Computed values

| Compound | Space group | Functional | Modulus of the electron spin polarization P(EF) [%] |
|---|---|---|---|
| Mo4O11 | Pmc2_1 | r2SCAN+U | 5 |